Calculated properties

crystal & symmetry & system & method & remark & result \\
\hline
CuHfMn₃Zn & R3m & - & DFT (PBEsol) & - & volume 12.7 Å³/atom \\
weberite-type La3TaO7 & Cmcm & -1% uniaxial strain along [010] & DFT (PBEsol) & - & energy relative to the unstrained cell 0.651 meV/atom; uniaxial stress, positive in tension -1.426 GPa \\
Ca₂Cd₃Se₄Te & Cm & - & B1WC & - & calculated band gap 1.51 eV \\
Br₆CuHfLi & R3 & +2.25% [1-100]/[0001] shear strain & r2SCAN+D3(BJ)-ATM & - & energy relative to the unstrained cell 0.218 meV/atom; shear stress 0.115 GPa \\
Na2CuSnCl6 & R3 & - & PET-MAD-S 1.6 (machine-learned potential) & - & energy of formation -1.37 eV/atom \\
AlInNi₂Pt₂Ti₂ & P-4m2 & under 6 GPa pressure & DFT (PBEsol) & without LO-TO splitting & top optical phonon 348 cm-1 \\
HgIn₄P₄S & R3m & - & DFT (r2SCAN) & - & mean electron mass 0.07 m_e \\
HgPbS₂ & Pmc2₁ & - & GW (G0W0 from PBEsol) & - & calculated band gap 1.68 eV \\